Computed values

In₃Al₅P₆Sb₂ (#8), neutral copper interstitial defect, pure-element reservoirs, 48-atom supercell
functional: HSE06 hybrid DFT
remark: doubtful: it includes the strain energy of another functional's geometry
formation energy: 1.4 eV

Pb₈S₄Se₃Te (#2), neutral tellurium on the lead site (site 1 of 4), pure-element reservoirs, 32-atom supercell
functional: HSE06 hybrid DFT
formation energy: 2.1 eV

TiGaF₅ (#15), neutral fluorine vacancy defect (site 3 of 3), pure-element reservoirs, 28-atom supercell
functional: HSE06 hybrid DFT
remark: doubtful: it includes the strain energy of another functional's geometry
formation energy: 4.2 eV

Ba₂Au₂Al₆Si₃ (#107), neutral silicon vacancy defect (site 2 of 3), pure-element reservoirs, 26-atom supercell
functional: HSE06 hybrid DFT
remark: doubtful: it includes the strain energy of another functional's geometry
formation energy: 0.8 eV

Sr₄Zn₃Ge (#25), neutral germanium vacancy defect, pure-element reservoirs, 32-atom supercell
functional: HSE06 hybrid DFT
remark: doubtful: it includes the strain energy of another functional's geometry
formation energy: 1.6 eV

CrCu₇ (#225), neutral chromium vacancy defect, 32-atom simulation cell, Cu-rich chemical potentials
functional: PET-OMat-S (machine-learned potential)
formation energy: 1.1 eV

cesium nickel bromide (#194), neutral bromine vacancy defect, pure-element reservoirs, 30-atom supercell
functional: GAM
remark: doubtful: it includes the strain energy of another functional's geometry
formation energy: 1.1 eV

CeNiSb₂ (#129), neutral cerium vacancy defect, pure-element reservoirs, 32-atom supercell
functional: r2SCAN meta-GGA
formation energy: 4.0 eV

ZrNb₄VN₆ (#146), neutral nitrogen vacancy defect (site 1 of 2), pure-element reservoirs, 48-atom supercell
functional: DFT (PBEsol)
formation energy: 3.0 eV

shandite Co3Sn2Se2 (R-3m), neutral Co-on-Se antisite, 28-atom cell, from the pure elements
functional: DFT (PBEsol)
formation energy: 2.7 eV

Mg4LaGa3 (P4/mmm), neutral Ga vacancy (8-fold site), 32-atom cell, from the pure elements
functional: PET-OMAD-S (machine-learned potential)
formation energy: 1.1 eV

Pb₇Se₄Te₃ (#71), neutral selenium vacancy defect (site 1 of 2), pure-element reservoirs, 28-atom supercell
functional: HSE06 hybrid DFT
remark: doubtful: it includes the strain energy of another functional's geometry
formation energy: 2.6 eV

Pt₃S₂Se₂Te₂ (#8), neutral native sulfur interstitial, pure-element reservoirs, 36-atom supercell
functional: HSE06+D3(BJ)
remark: doubtful: it includes the strain energy of another functional's geometry
formation energy: 1.1 eV

V2Al (I4/mmm), neutral V-on-Al antisite, 27-atom cell, Al-rich
functional: r2SCAN meta-GGA
formation energy: 1.1 eV

BaCuBiTe₃ (#2), neutral copper vacancy defect, pure-element reservoirs, 36-atom supercell
functional: r2SCAN meta-GGA
formation energy: 0.3 eV

WPt9Cu2 (P4/mmm), neutral Pt vacancy (site 1 of 4), 48-atom cell, from the pure elements
functional: HSE06 hybrid DFT
remark: doubtful: it includes the strain energy of another functional's geometry
formation energy: 1.5 eV

Pd₃Cu₁₃ (#38), neutral boron interstitial defect, 32-atom simulation cell, Pd-rich chemical potentials
functional: PET-OMAD-S (machine-learned potential)
formation energy: 0.6 eV

Hf₂Se₃Te (#10), neutral lithium interstitial defect, pure-element reservoirs, 24-atom supercell
functional: TM
remark: doubtful: it includes the strain energy of another functional's geometry
formation energy: -1.5 eV

Sc₄CuC₂Sb (#187), neutral scandium vacancy defect (site 2 of 2), pure-element reservoirs, 32-atom supercell
functional: r2SCAN meta-GGA
formation energy: 3.4 eV

RbTlIn₂I₄ (#10), neutral indium on the thallium site, pure-element reservoirs, 32-atom supercell
functional: DFT-LDA
remark: doubtful: it includes the strain energy of another functional's geometry
formation energy: 0.4 eV

Th₃Sb₄ (#220), neutral hydrogen interstitial defect, 28-atom simulation cell, Sb-rich chemical potentials
functional: r2SCAN meta-GGA
remark: doubtful
formation energy: 0.7 eV

Cr₅B₂Ge (#140), neutral germanium on the boron site, pure-element reservoirs, 32-atom supercell
functional: PET-OMat-S (machine-learned potential)
formation energy: 2.9 eV

In₃AlP₂Sb₂ (#42), neutral indium on the aluminum site, pure-element reservoirs, 32-atom supercell
functional: PET-OMat-S (machine-learned potential)
formation energy: 0.5 eV

Sc₃AsS₂ (#71), neutral native arsenic interstitial, pure-element reservoirs, 30-atom supercell
functional: HSE06 hybrid DFT
remark: doubtful: it includes the strain energy of another functional's geometry
formation energy: 3.6 eV